DFT results

baddeleyite-type hafnium oxide, O self-interstitial, q = +2, point group C1 / RPBE at r²SCAN's lattice / average O–O bond length over 2 bonds to the defect O: 1.507 angstrom
beta-gallium oxide [C2/m], complex of an O self-interstitial and an O self-interstitial, C1-symmetric defect at the 3-fold O site, q = +2 / HSE06 at r²SCAN's lattice / mean distance from O to 2 O neighbours (for the other of the defect's two O): 1.392 Å / mean distance from O to 2 O neighbours (for one of the defect's two O): 1.390 Å